Calculated properties

orthorhombic zinc silicon nitride (space group Pna2$_1$, No. 33)
functional: PBE
remark: doubtful: it includes the strain energy of another functional's geometry
enthalpy of formation: -0.89 eV/atom